Formula & Symmetry & Case & Method & Remark & Result \\
\hline
the reaction CH3CH(CH3)OH* → CH3CH(CH3)O* + H* on Rh(111) precovered with 1.3 hfac per nm² & - & 1.57 nm² cell, hfac: hexafluoroacetylacetonate & RPBE//rev-vdW-DF2 & the barrier may be too high, as the path starts above the reactants' lowest state; the clean surface's cell may differ in width & TS energy shift, covered minus clean surface, gas-referenced 0.02 eV \\
2H-aluminum nitride & - & vacancy-S pair (V_Al–S_N), net spin 1 μB at charge -1 and 0 μB at charge -2 & HISS & such values missed their lab check & vertical PL energy, conduction band electron captured by the defect at q = -1 2.72 eV; vertical absorption energy for exciting an electron from the defect at charge -2 to the conduction band 4.49 eV; vertical optical emission energy, defect to valence band, charge -2 before capture 2.12 eV; vertical photoionization energy for hole emission from charge state -1 3.90 eV \\
amorphous oxide of Ga and Zn in the atomic ratio 1:1 & - & Ga atom (bonded to 4 O; 3.62 Å from the defect) at an O vacancy (charge +2; the missing O was bonded to 1 Ga and 2 Zn; nearest metals Zn at 2.5 Å, Zn at 2.5 Å, Ga at 2.8 Å, Ga at 3.1 Å and Ga at 3.4 Å) & LAK on r2SCAN geometries & such values missed their lab check; a learned potential made the glass; includes a lasting rearrangement of the glass & gallium-71 quadrupolar coupling C_Q -14.9 MHz \\
rutile cell of 16 TiO2 formula units with substitution of 1 In for Ti and 1 F for O & - & lowest arrangement found, stress-free, space group Cm, the ideal rutile cell's axes a ≤ b & LDA & not checked against measurements; functionals disagree on how polar it is; undoped rutile TiO2 comes out much too soft; includes local shifts around the defects & mean polar off-centring of titanium along the a axis 0.012 Å; average Ti polar off-centering along b 0.012 Å; polar displacement parallel to c averaged over titanium sites 0.019 Å \\
AlH2F adsorbed on Al-terminated D023-ZrAl3(110) & - & - & RPBE//rev-vdW-DF2 & the same calculation in rev-vdW-DF2 missed its lab check on binding energies & Gibbs adsorption energy within the harmonic approximation at 200 °C and 10 Pa -0.32 eV; Gibbs adsorption energy within the harmonic approximation at 300 °C and 10 Pa -0.06 eV; Gibbs adsorption energy within the harmonic approximation at 400 °C and 10 Pa 0.19 eV \\
rhombohedral YOF & R-3m & Zr on Y's site & DD-RSH-CAM & less sure for a partly filled d or f shell; an unsure finite-size correction; the carriers may be the host's own; a charge may not be stable; the host's gap may be too wide; this method missed its lab check & (3-/5-) CTL above the VBM 8.09 eV; (3-/5-) CTL below the CBM 0.44 eV \\
Mg on Ga's site with added H near the interface of Si3N4 on the polar faces of GaN & - & 0.9 Å into the GaN from interface 1, the Ga face, (0001), of GaN against Si3N4 & r2SCAN & one site in one model; its depth differs with its charge; not checked against measurements & passivation reaction energy Er (products minus reactants) using H2 molecules as the reference, with the Fermi level halfway between the GaN band edges -1.63 eV \\
amorphous oxide of Ga and Zn in the atomic ratio 2:1 & - & O atom (bonded to 3 Ga at 1.81 to 2.16 Å), defect-free, quenched sample 8 & HSE06 on r2SCAN geometries & such values missed their lab check; a learned potential made the glass & ¹⁷O NMR quadrupolar coupling parameter C_Q 5.01 MHz \\
gaseous VCp & - & name: (cyclopentadienyl)vanadium & CCSD(T)//ωB97X-D3(BJ) & not checked against measurements; a ground state's spin is unsure; this method's vertical and adiabatic electronic energies are in an impossible order, so at least one is poor & adiabatic electron affinity 0.31 eV \\
reaction HI* → H* + I* on Si-terminated MnP-type RhSi(011) (axes b < a < c) precovered with 8.8 I per nm² & - & 1.58 nm² cell & optB88-vdW//rev-vdW-DF2 & the same calculation in rev-vdW-DF2 missed its lab check on clean surfaces' barriers; the barrier may be too high, as the path starts above the reactants' lowest state; the barrier may be too low, as DFT didn't follow the whole path & forward barrier Ea,fwd, referenced to the adsorbed reactant 1.08 eV; transition-state energy referenced to the vapor-phase reactant 0.70 eV \\
AuSn & P63/mmc, #194 & NiAs-type structure, in shear on (0001) along [1-100], other stresses relaxed & r2SCAN & - & minimum eigenvalue of the acoustic tensor at 12.2% shear strain 7.2 GPa \\
gas-phase ligand exchange between SiHCl3 and In(CH3)3 to form SiCl3CH3 and InH(CH3)2 & - & - & ωB97M-V//ωB97X-D3(BJ) & not checked against measurements & enthalpy of the singlet transition state relative to the separated reactants at 298 K 89.4 kJ/mol \\
a-InGaZnO (In:Ga:Zn = 4:1:1) & - & In atom (bonded to 5 O at 2.05 to 2.19 Å) (the higher in coupling of 2 such), defect-free, quenched sample 5 & HSE06 on r2SCAN geometries & such values missed their lab check, which had only other elements; a learned potential made the glass & ¹¹⁵In nuclear quadrupole coupling constant (C_Q) 261 MHz \\
gaseous SnMe2(tBu) & - & name: (tert-butyl)dimethyltin & binary-encounter-Bethe (BEB) theory on G0W0 levels//ωB97X-D3(BJ) & not checked against measurements & electron energy E_max at peak ionization cross section 66 eV \\
hexafluorobutadiene adsorbed on fluorinated anatase TiO2(101), with 5.2 terminal F and 5.2 bridging F per nm² & - & coverage 0.86 per nm², intact & r2SCAN+rVV10 & the gap nearly closes, so it's sensitive to the cell and method & shortest nonbonded distance from C of the adsorbed species to F of the substrate surface 2.79 Å \\
GaAlSb2 & P-4m2, #115 & Fe at an interstitial site (Fe_i), an ordered alloy & r2SCAN+rVV10 & a lower state may be missing & no. of unpaired electrons for defect charge +1 3; no. of unpaired electrons for defect charge 0 2; local magnetic moment on the Fe atom in charge state +1, within its PAW sphere 2.83 μ_B; local magnetic moment on the Fe atom in charge state 0, within its PAW sphere 2.35 μ_B \\